Relaxed structures from a DFT study of these cases:
- Al on Ga's site with added F near the interface of amorphous HfO2 on amorphous InGaZnO4
- Al on Ga's site near the interface of amorphous HfO2 on amorphous InGaZnO4

They can include metastable forms and reference structures, such as a clean host or a free molecule. Learned potentials proposed many of the starting structures, and made any amorphous part.

A periodic cell (AlFGa19Hf40In20O160Zn20, charge -1), relaxed in r2SCAN:
261
Lattice="11 0 0 0 11 0 0 0 26.3517" pbc="T T T"
O 7.891 1.075 0.064
O 6.058 8.417 0.114
In 1.732 9.331 0.237
O 4.372 5.73 0.449
O 5.2 0.099 0.465
Ga 0.863 4.354 0.717
O 3.441 8.281 0.681
In 9.562 2.157 0.914
O 10.378 5.612 0.882
Zn 5.253 2.036 1.007
O 0.21 7.979 1.124
O 7.637 9.797 1.536
Zn 6.983 7.505 1.593
O 7.186 5.434 1.689
In 4.852 9.578 1.82
O 0.749 10.309 1.85
In 1.887 1.055 1.91
In 9.702 9.573 1.867
O 0.743 2.85 1.978
O 1.844 5.38 1.982
Zn 7.287 0.618 2.073
O 3.665 2.159 2.19
Ga 8.999 5.519 2.231
In 3.644 6.611 2.237
O 8.788 7.464 2.307
O 6.638 2.43 2.373
Ga 0.653 6.781 2.473
O 9.225 3.669 2.643
O 9.277 0.853 2.654
O 5.372 7.759 2.789
O 3.208 10.462 2.823
Zn 2.949 3.785 2.867
Zn 6.216 4.215 2.915
O 1.981 7.843 3.128
O 4.518 4.859 3.449
O 5.848 10.872 3.379
O 10.463 5.936 3.638
Ga 1.624 9.635 3.575
Zn 4.234 0.951 3.72
In 0.096 3.845 3.803
Zn 8.17 2.458 3.892
O 10.341 9.292 3.927
O 1.229 0.642 4.098
O 7.667 5.974 4.538
In 9.128 7.599 4.521
In 10.203 0.37 4.61
O 1.993 3.992 4.554
In 5.795 7.189 4.764
Ga 6.849 10.382 4.813
O 3.668 6.793 4.883
O 7.304 8.655 4.962
O 6.771 3.254 5.06
O 8.179 0.666 5.23
O 10.139 2.642 5.187
O 3.74 1.757 5.394
O 2.108 9.457 5.413
In 3.654 4.784 5.527
Ga 7.263 4.802 5.91
In 2.034 0.63 6.103
Zn 5.442 2.137 6.085
Ga 2.99 7.986 6.062
O 5.957 0.082 6.276
O 5.631 5.598 6.304
O 9.896 7.511 6.477
O 10.995 10.727 6.495
O 4.763 8.428 6.638
Zn 0.386 8.78 6.791
Ga 10.551 3.055 6.952
Ga 7.741 0.922 7.104
O 1.81 7.403 7.322
O 0.058 4.767 7.359
O 8.339 4.827 7.398
Ga 4.895 10.091 7.421
O 3.261 4.501 7.535
O 0.957 1.944 7.577
Ga 9.726 6.076 7.575
Zn 5.56 6.953 7.722
O 3.175 10.711 7.702
O 9.152 2.13 7.787
O 6.448 2.164 7.755
O 8.51 10.527 8.024
Zn 1.714 5.6 8.06
In 10.424 0.371 8.448
O 7.227 7.209 8.649
O 0.619 9.49 8.811
O 5.835 10.298 8.939
In 7.729 3.422 9.019
Zn 1.937 2.352 9.153
Ga 4.198 4.531 9.203
O 4.466 6.47 9.217
In 7.593 9.131 9.235
O 10.301 6.64 9.29
Ga 2.396 10.026 9.262
Zn 5.424 1.33 9.362
O 3.851 2.696 9.521
O 6.048 4.499 9.846
Ga 10.921 8.293 10.049
O 3.621 8.897 10.022
O 2.38 5.384 10.071
O 1.948 0.51 10.183
O 10.022 0.882 10.399
O 7.008 1.934 10.424
O 9.186 3.899 10.444
In 6.324 6.54 10.516
Ga 3.143 7.114 10.514
O 9.283 8.946 10.576
Ga 9.659 5.637 10.721
O 4.668 0.429 10.898
O 1.253 2.799 10.948
O 6.419 8.739 11.036
O 1.398 7.867 11.072
Al 4.882 9.716 11.058
In 8.267 0.607 11.387
Zn 0.572 0.518 11.547
In 3.308 1.797 11.518
Ga 1.721 4.431 11.624
O 8.189 6.344 11.562
O 4.544 6.68 11.849
O 0.02 5.236 11.899
Zn 6.613 2.952 12.047
O 3.485 3.877 12.122
In 10.007 3.195 12.359
In 8.61 8.354 12.529
O 0.267 9.895 12.566
O 4.301 9.404 12.72
O 8.221 2.147 12.9
Ga 4.461 5.174 12.879
Ga 1.06 8.294 12.963
O 8.196 10.394 13.011
F 5.954 1.108 13.072
O 10.875 1.497 13.177
O 6.157 4.418 13.175
O 2.713 1.012 13.338
O 2.026 6.671 13.44
O 10.399 7.448 13.373
Zn 5.541 8.211 13.448
O 1.183 3.885 13.588
Zn 7.781 5.675 13.628
O 7.211 7.506 13.771
Zn 10.169 10.707 13.891
O 9.429 4.566 13.961
Hf 0.231 5.692 14.125
Zn 3.376 10.311 14.113
Hf 1.445 2.076 14.464
Hf 7.334 1.003 14.618
O 4.253 5.525 14.698
O 1.876 8.848 14.719
O 5.659 2.329 15.289
Hf 2.995 7.142 15.258
O 4.737 8.208 15.305
O 8.922 10.9 15.378
O 0.656 0.312 15.524
Hf 5.656 4.288 15.472
O 7.362 5.196 15.634
O 8.407 2.381 15.724
O 1.663 5.658 15.833
O 6.075 10.851 15.794
O 2.871 2.591 15.883
O 0.092 2.79 15.928
O 10.208 6.018 15.903
O 3.346 10.708 16.032
Hf 9.18 4.266 16.171
Hf 9.97 1.157 16.54
Hf 4.505 1.248 16.588
Hf 1.335 9.755 16.685
Hf 5.832 9.05 16.775
O 7.517 8.075 16.93
O 2.417 7.869 17.137
O 10.813 8.281 17.122
O 5.395 4.4 17.411
Hf 0.593 6.424 17.425
Hf 1.746 3.357 17.479
O 10.881 4.352 17.648
O 10.455 10.623 17.828
O 5.089 7.441 17.942
O 8.303 4.654 17.953
O 5.856 1.513 18.09
Hf 9.051 8.79 18.128
Hf 6.738 6.139 18.193
O 9.329 2.01 18.287
O 3.472 2.307 18.295
O 2.252 10.305 18.343
O 5.084 9.97 18.519
O 2.107 5.156 18.555
O 7.952 10.425 18.578
O 1.026 2.006 18.694
Hf 3.535 8.533 19.014
Hf 5.216 3.254 19.178
O 8.124 7.227 19.209
Hf 9.811 3.813 19.29
O 10.592 6.152 19.312
Hf 9.662 0.463 19.63
Hf 2.55 0.87 19.7
O 1.667 7.8 19.698
Hf 6.308 0.28 19.756
O 5.845 5.348 19.761
O 9.983 8.935 19.98
O 6.841 2.555 20.194
O 4.557 1.299 20.404
Hf 1.385 5.785 20.363
O 8.626 4.822 20.534
O 0.499 0.194 20.619
O 2.983 9.954 20.623
O 0.413 4.065 20.733
O 4.259 7.635 20.67
O 9.68 2.242 20.754
O 4.153 3.859 20.805
O 8.109 0.198 20.933
Hf 9.265 6.73 20.902
Hf 0.788 9.147 21.042
O 2.263 2.021 21.406
O 5.983 9.94 21.454
Hf 4.674 5.753 21.603
Hf 7.552 3.585 21.755
O 0.161 7.044 21.757
Hf 0.367 2.271 21.871
O 7.907 7.845 21.873
O 2.549 5.953 21.984
Hf 4.126 2.356 22.329
O 6.507 5.225 22.315
Hf 4.177 9.243 22.258
Hf 7.896 9.799 22.394
O 2.078 8.707 22.611
O 10.071 9.566 22.575
O 4.027 0.243 22.849
O 6.168 2.454 22.893
O 8.949 5.641 22.867
O 5.085 7.406 23.101
O 4.147 4.309 23.225
O 8.74 2.895 23.253
Hf 1.53 6.976 23.447
O 0.6 0.835 23.453
O 0.416 3.42 23.526
Hf 7.25 6.743 23.573
O 8.517 0.138 24.016
O 7.25 8.788 24.122
O 3.262 2.137 24.308
Hf 9.692 4.436 24.346
Hf 10.399 10.432 24.374
O 3.959 9.283 24.521
O 6.124 0.328 24.568
Hf 7.329 2.004 24.57
O 0.094 6.038 24.602
O 2.947 6.355 24.708
Hf 4.127 0.258 24.874
O 5.889 5.862 24.9
O 0.612 8.646 24.888
Hf 1.2 2.076 25.001
Hf 3.994 4.364 25.189
O 8.486 6.384 25.267
Hf 4.574 7.432 25.329
O 8.221 3.637 25.585
O 5.561 3.088 25.749
Hf 7.268 10.042 25.794
O 10.802 0.813 25.927
O 10.731 3.349 25.926
Hf 10.155 7.293 25.867
O 9.301 9.271 25.907
O 2.25 3.704 26.014
O 2.384 0.397 26.116
Zn 6.828 4.826 26.251

A periodic cell (AlFGa19Hf40In20O160Zn20, charge -1), relaxed in r2SCAN:
261
Lattice="11 0 0 0 11 0 0 0 26.3517" pbc="T T T"
O 7.92 1.069 0.035
O 6.087 8.424 0.081
In 1.748 9.354 0.217
O 4.384 5.75 0.44
O 5.215 0.11 0.455
Ga 0.883 4.372 0.714
O 3.456 8.3 0.674
In 9.567 2.178 0.903
O 10.398 5.633 0.869
Zn 5.267 2.049 1.001
O 0.227 8.002 1.105
O 7.658 9.802 1.514
Zn 7.007 7.526 1.58
O 7.206 5.45 1.683
In 4.864 9.594 1.81
O 0.768 10.328 1.834
In 1.906 1.07 1.915
In 9.721 9.596 1.854
Zn 7.304 0.624 2.048
O 0.775 2.87 1.979
O 1.862 5.401 1.972
O 3.688 2.167 2.188
Ga 9.019 5.535 2.22
In 3.664 6.623 2.241
O 6.681 2.447 2.334
O 8.813 7.482 2.293
Ga 0.667 6.8 2.453
O 9.295 0.863 2.638
O 9.251 3.684 2.634
O 5.396 7.777 2.772
O 3.224 10.472 2.821
Zn 2.964 3.795 2.855
Zn 6.242 4.22 2.912
O 1.994 7.859 3.116
O 4.538 4.862 3.43
O 5.869 10.89 3.353
O 10.482 5.953 3.624
Ga 1.634 9.646 3.569
Zn 4.25 0.955 3.72
In 0.116 3.864 3.802
Zn 8.194 2.463 3.876
O 10.369 9.308 3.913
O 1.249 0.649 4.093
O 2.015 4.011 4.544
O 7.692 5.992 4.527
In 9.156 7.614 4.511
In 10.224 0.384 4.606
In 5.822 7.207 4.751
Ga 6.875 10.4 4.785
O 3.694 6.8 4.854
O 7.332 8.675 4.938
O 6.784 3.275 5.025
O 8.2 0.683 5.214
O 10.166 2.648 5.179
O 3.753 1.766 5.388
O 2.128 9.46 5.406
In 3.683 4.79 5.513
Ga 7.285 4.813 5.892
Ga 3.012 7.985 6.04
In 2.054 0.633 6.104
Zn 5.46 2.152 6.068
O 5.965 0.102 6.23
O 5.652 5.608 6.283
O 9.922 7.516 6.467
O 0.019 10.731 6.485
O 4.788 8.432 6.609
Zn 0.418 8.781 6.784
Ga 10.575 3.05 6.949
Ga 7.758 0.926 7.096
O 0.081 4.766 7.34
O 1.839 7.388 7.298
O 8.358 4.834 7.382
Ga 4.918 10.102 7.381
O 3.292 4.475 7.519
O 0.981 1.943 7.581
Ga 9.752 6.075 7.56
O 6.47 2.177 7.73
Zn 5.576 6.956 7.709
O 3.198 10.705 7.7
O 9.173 2.131 7.782
Zn 1.746 5.582 8.037
O 8.54 10.523 7.994
In 10.447 0.365 8.442
O 7.235 7.214 8.642
O 0.659 9.486 8.796
O 5.884 10.339 8.87
In 7.74 3.43 9.001
Zn 1.961 2.331 9.166
Ga 4.217 4.522 9.196
O 4.466 6.463 9.182
In 7.601 9.142 9.214
O 10.32 6.628 9.279
Ga 2.438 10.022 9.273
Zn 5.432 1.302 9.357
O 3.88 2.682 9.533
O 6.063 4.504 9.857
Ga 10.941 8.287 10.021
O 2.394 5.359 10.053
O 3.646 8.892 10.064
O 1.969 0.498 10.193
O 10.04 0.878 10.389
O 7.008 1.944 10.4
O 9.187 3.899 10.444
In 6.327 6.558 10.513
Ga 3.151 7.095 10.495
O 9.305 8.945 10.54
Ga 9.676 5.636 10.717
O 4.675 0.382 10.898
O 1.277 2.777 10.957
O 6.439 8.746 11.014
O 1.407 7.858 11.057
Al 4.893 9.678 11.141
In 8.273 0.631 11.364
In 3.346 1.786 11.535
Zn 0.586 0.52 11.552
Ga 1.739 4.414 11.615
O 8.203 6.348 11.552
O 4.538 6.671 11.803
O 0.042 5.223 11.892
Zn 6.62 3.01 11.996
O 3.494 3.875 12.143
In 10 3.203 12.367
In 8.631 8.36 12.486
O 0.258 9.892 12.571
O 4.374 9.4 12.818
O 8.195 2.161 12.887
Ga 4.465 5.202 12.871
Ga 1.067 8.29 12.948
F 5.89 1.19 13.05
O 8.161 10.396 12.963
O 10.847 1.494 13.174
O 6.165 4.443 13.168
O 2.683 1.008 13.336
O 2.055 6.683 13.433
O 10.414 7.438 13.358
O 1.181 3.87 13.606
Zn 7.799 5.688 13.624
Zn 5.637 8.325 13.678
O 7.277 7.528 13.78
Zn 10.115 10.709 13.868
O 9.445 4.575 13.957
Hf 0.27 5.697 14.12
Zn 3.368 10.333 14.136
Hf 1.412 2.059 14.477
Hf 7.26 1.039 14.593
O 4.288 5.571 14.691
O 1.898 8.857 14.708
O 5.599 2.341 15.301
Hf 3.048 7.189 15.266
O 8.829 10.911 15.337
O 0.566 0.298 15.522
Hf 5.662 4.302 15.464
O 4.787 8.254 15.461
O 7.38 5.179 15.621
O 8.347 2.397 15.715
O 1.696 5.7 15.822
O 5.999 10.861 15.765
O 2.822 2.583 15.905
O 0.035 2.783 15.931
O 10.237 6.004 15.9
O 3.222 10.766 16.038
Hf 9.195 4.268 16.153
Hf 9.877 1.155 16.51
Hf 4.48 1.224 16.609
Hf 1.333 9.759 16.652
O 7.56 7.849 16.909
Hf 6.004 9.125 16.955
O 2.44 7.879 17.148
O 10.82 8.277 17.099
O 5.404 4.461 17.405
Hf 0.615 6.429 17.412
Hf 1.73 3.328 17.504
O 10.891 4.348 17.669
O 10.267 10.604 17.79
O 8.322 4.641 17.953
O 5.889 1.578 18.066
O 5.181 7.562 18.068
Hf 9.027 8.728 18.104
Hf 6.79 6.148 18.164
O 9.294 1.968 18.301
O 3.467 2.307 18.311
O 7.518 10.1 18.296
O 2.114 10.298 18.377
O 4.877 10.14 18.459
O 2.123 5.143 18.551
O 0.987 1.967 18.713
Hf 3.529 8.565 19.008
Hf 5.237 3.296 19.174
Hf 9.804 3.756 19.276
O 10.612 6.201 19.31
O 8.161 7.209 19.254
Hf 9.85 0.438 19.646
Hf 6.297 0.303 19.676
Hf 2.585 0.855 19.709
O 1.688 7.799 19.703
O 5.863 5.36 19.761
O 10.013 9.098 19.913
O 6.852 2.576 20.202
Hf 1.397 5.787 20.345
O 4.583 1.313 20.402
O 8.654 4.784 20.532
O 3.009 9.961 20.62
O 8.154 0.093 20.685
O 0.6 0.213 20.674
O 0.405 4.082 20.722
O 4.267 7.664 20.684
O 9.738 2.198 20.769
O 4.169 3.88 20.799
Hf 9.283 6.67 20.925
Hf 0.82 9.142 21.036
O 2.298 2.058 21.385
O 6.012 9.977 21.436
Hf 4.687 5.778 21.582
O 0.168 7.077 21.75
Hf 7.535 3.618 21.768
Hf 0.412 2.305 21.882
O 7.956 7.857 21.86
O 2.554 5.959 21.971
Hf 4.146 2.374 22.321
O 6.518 5.266 22.311
Hf 4.208 9.256 22.256
Hf 7.926 9.815 22.319
O 10.105 9.606 22.532
O 2.109 8.715 22.604
O 4.042 0.259 22.841
O 6.18 2.467 22.897
O 8.956 5.648 22.862
O 5.113 7.434 23.105
O 8.745 2.93 23.248
O 4.168 4.327 23.216
Hf 1.549 6.987 23.436
O 0.633 0.862 23.453
O 0.434 3.449 23.535
Hf 7.26 6.779 23.574
O 8.534 0.178 23.936
O 7.288 8.829 24.071
O 3.283 2.159 24.301
Hf 10.406 10.461 24.345
Hf 9.707 4.451 24.353
O 3.973 9.301 24.521
O 6.14 0.345 24.561
Hf 7.349 2.015 24.564
O 0.104 6.059 24.587
O 2.962 6.365 24.695
Hf 4.144 0.277 24.866
O 5.908 5.876 24.896
O 0.625 8.67 24.868
Hf 1.221 2.088 25.01
Hf 4.013 4.376 25.178
O 8.501 6.407 25.256
Hf 4.583 7.442 25.33
O 8.246 3.642 25.6
O 5.581 3.104 25.744
Hf 7.281 10.049 25.768
O 10.809 0.827 25.91
O 10.752 3.363 25.928
Hf 10.172 7.32 25.851
O 9.312 9.295 25.87
O 2.271 3.721 26.01
O 2.399 0.424 26.109
Zn 6.84 4.833 26.25

A periodic cell (AlFGa19Hf40In20O160Zn20, net moment 1 μB), relaxed in r2SCAN:
261
Lattice="11 0 0 0 11 0 0 0 26.3517" pbc="T T T"
O 7.869 1.042 0.086
O 6.06 8.405 0.121
In 1.73 9.319 0.229
O 4.378 5.718 0.448
O 5.195 0.094 0.456
Ga 0.87 4.356 0.714
O 3.438 8.27 0.674
In 9.54 2.177 0.897
O 10.373 5.603 0.877
Zn 5.235 2.036 1.003
O 0.21 7.969 1.122
Zn 6.972 7.488 1.597
O 7.616 9.796 1.556
O 7.178 5.421 1.705
In 4.837 9.57 1.805
O 0.754 10.3 1.844
In 1.875 1.054 1.899
In 9.705 9.579 1.853
Zn 7.273 0.621 2.046
O 0.747 2.854 1.978
O 1.843 5.384 1.98
O 3.658 2.154 2.183
Ga 9 5.513 2.223
In 3.645 6.603 2.23
O 8.778 7.464 2.284
O 6.647 2.424 2.357
Ga 0.656 6.784 2.477
O 9.262 0.832 2.628
O 9.221 3.662 2.637
O 5.367 7.759 2.785
O 3.208 10.461 2.82
Zn 2.941 3.778 2.864
Zn 6.228 4.203 2.957
O 1.983 7.844 3.131
O 5.853 10.893 3.338
O 4.514 4.848 3.453
O 10.45 5.938 3.628
Ga 1.626 9.636 3.568
Zn 4.218 0.946 3.714
In 0.091 3.844 3.794
Zn 8.188 2.455 3.907
O 10.327 9.283 3.915
O 1.213 0.634 4.09
O 1.983 3.995 4.547
O 7.662 5.979 4.543
In 9.12 7.599 4.514
In 10.191 0.348 4.609
In 5.789 7.194 4.761
Ga 6.841 10.382 4.778
O 3.669 6.802 4.876
O 7.295 8.66 4.945
O 6.755 3.287 5.031
O 8.162 0.673 5.2
O 10.109 2.63 5.156
O 3.721 1.751 5.383
O 2.105 9.465 5.408
In 3.643 4.795 5.514
Ga 7.25 4.818 5.923
Zn 5.43 2.145 6.046
In 2.015 0.617 6.102
Ga 2.978 7.99 6.052
O 5.933 0.086 6.225
O 5.631 5.63 6.324
O 9.884 7.501 6.473
O 10.972 10.723 6.503
O 4.743 8.447 6.642
Zn 0.37 8.787 6.789
Ga 10.541 3.015 6.917
Ga 7.708 0.883 7.08
O 0.059 4.728 7.305
O 1.792 7.4 7.301
O 8.31 4.854 7.429
Ga 4.873 10.121 7.403
O 3.236 4.518 7.51
Ga 9.757 6.041 7.538
O 0.927 1.92 7.554
O 6.441 2.162 7.712
Zn 5.544 7.002 7.727
O 3.157 10.736 7.721
O 9.141 2.104 7.775
O 8.515 10.471 7.931
Zn 1.689 5.607 8.046
In 10.384 0.34 8.495
O 7.127 7.302 8.789
O 0.64 9.473 8.801
O 5.836 10.395 8.888
In 7.75 3.347 8.983
Zn 1.895 2.363 9.103
Ga 4.144 4.527 9.183
O 4.489 6.445 9.219
Zn 5.364 1.376 9.336
O 10.341 6.566 9.264
In 7.611 9.218 9.277
Ga 2.41 10.046 9.299
O 3.793 2.702 9.467
O 6.027 4.401 9.829
O 2.369 5.444 10.036
Ga 10.974 8.226 10.001
O 3.723 8.966 10.042
O 1.826 0.517 10.179
O 9.77 0.772 10.444
O 6.952 1.923 10.409
O 9.079 3.907 10.507
In 6.346 6.359 10.503
Ga 3.207 7.168 10.492
O 9.351 8.84 10.563
Ga 9.645 5.635 10.719
O 4.584 0.556 10.916
O 1.223 2.852 10.891
O 1.469 7.907 11.046
Al 4.915 9.884 11.139
O 6.699 9.489 11.197
In 7.931 0.436 11.491
Zn 0.381 0.488 11.499
In 3.168 1.865 11.492
Ga 1.694 4.487 11.577
O 8.176 6.367 11.558
O 4.646 6.748 11.812
Zn 6.67 3.128 11.886
O 0.002 5.252 11.891
O 3.485 3.967 12.028
In 9.882 3.139 12.37
In 8.716 8.381 12.543
O 0.391 9.933 12.633
O 4.275 9.393 12.723
O 8.067 2.125 12.914
Ga 4.439 5.239 12.859
Ga 1.142 8.301 12.952
F 6.138 0.505 13.135
O 6.154 4.485 13.101
O 10.893 1.542 13.178
O 8.537 10.398 13.18
O 2.777 1.068 13.36
O 2.09 6.674 13.416
O 10.475 7.464 13.366
Zn 5.582 8.303 13.497
O 1.251 3.923 13.559
Zn 7.776 5.718 13.63
O 7.249 7.571 13.729
O 9.44 4.572 13.937
Zn 10.307 10.717 14.013
Hf 0.259 5.692 14.102
Zn 3.37 10.343 14.115
Hf 1.487 2.139 14.436
Hf 7.41 0.94 14.675
O 4.277 5.532 14.683
O 1.917 8.838 14.738
O 5.709 2.293 15.195
Hf 3.026 7.145 15.271
O 4.767 8.221 15.321
Hf 5.659 4.257 15.435
O 0.665 0.278 15.486
O 8.975 10.885 15.529
O 7.361 5.182 15.584
O 8.505 2.385 15.725
O 1.677 5.668 15.82
O 2.933 2.64 15.86
O 0.193 2.784 15.939
O 10.224 6.024 15.874
O 6.114 10.851 15.87
O 3.361 10.737 16.035
Hf 9.176 4.294 16.156
Hf 10.044 1.195 16.611
Hf 4.538 1.266 16.563
Hf 1.352 9.732 16.698
Hf 5.851 9.047 16.814
O 7.533 8.067 16.936
O 2.429 7.864 17.145
O 10.825 8.28 17.123
O 5.411 4.36 17.374
Hf 0.597 6.415 17.416
Hf 1.772 3.36 17.463
O 10.876 4.349 17.633
O 8.299 4.67 17.931
O 5.09 7.428 17.946
O 10.487 10.625 17.869
O 5.859 1.507 18.088
Hf 9.063 8.796 18.135
Hf 6.742 6.138 18.203
O 9.325 2.012 18.325
O 3.478 2.302 18.286
O 2.274 10.288 18.344
O 2.105 5.163 18.543
O 1.031 1.976 18.636
O 5.099 9.947 18.561
O 7.96 10.42 18.602
Hf 3.539 8.523 19.027
Hf 5.218 3.246 19.173
O 8.12 7.231 19.213
Hf 9.815 3.827 19.293
O 10.59 6.143 19.306
Hf 9.652 0.461 19.661
Hf 2.55 0.863 19.688
O 5.833 5.332 19.746
O 1.667 7.797 19.703
Hf 6.304 0.273 19.771
O 9.984 8.915 19.993
O 6.837 2.546 20.198
O 4.554 1.291 20.4
Hf 1.385 5.784 20.359
O 8.613 4.826 20.52
O 0.495 0.197 20.625
O 2.973 9.947 20.631
O 0.422 4.052 20.709
O 4.258 7.623 20.681
O 9.667 2.255 20.781
O 4.149 3.849 20.798
Hf 9.266 6.733 20.902
O 8.101 0.198 20.957
Hf 0.793 9.144 21.049
O 2.262 2.016 21.392
O 5.98 9.932 21.468
Hf 4.67 5.736 21.604
Hf 7.566 3.571 21.754
O 0.162 7.034 21.757
Hf 0.37 2.268 21.875
O 7.905 7.836 21.879
O 2.544 5.939 21.984
Hf 4.122 2.348 22.322
O 6.508 5.21 22.305
Hf 4.174 9.232 22.263
Hf 7.89 9.789 22.407
O 2.074 8.695 22.619
O 10.063 9.567 22.582
O 4.016 0.235 22.846
O 6.166 2.444 22.892
O 8.95 5.622 22.862
O 5.086 7.39 23.107
O 4.147 4.3 23.22
O 8.719 2.895 23.287
Hf 1.526 6.961 23.445
O 0.595 0.831 23.456
O 0.409 3.419 23.523
Hf 7.249 6.721 23.566
O 8.505 0.124 24.038
O 7.25 8.765 24.131
O 3.259 2.134 24.303
Hf 9.684 4.432 24.365
Hf 10.396 10.43 24.381
O 3.962 9.273 24.522
O 6.116 0.312 24.557
Hf 7.301 2.001 24.578
O 0.091 6.034 24.607
O 2.949 6.341 24.708
Hf 4.116 0.251 24.868
O 5.893 5.84 24.9
O 0.597 8.644 24.891
Hf 1.197 2.075 25.001
Hf 3.995 4.354 25.183
O 8.487 6.345 25.265
Hf 4.576 7.416 25.321
O 8.236 3.597 25.642
O 5.567 3.07 25.738
Hf 7.254 10.029 25.783
O 10.787 0.821 25.931
O 10.745 3.352 25.923
Hf 10.147 7.284 25.872
O 9.288 9.264 25.93
O 2.258 3.695 26.018
O 2.374 0.39 26.109
Zn 6.833 4.814 26.26
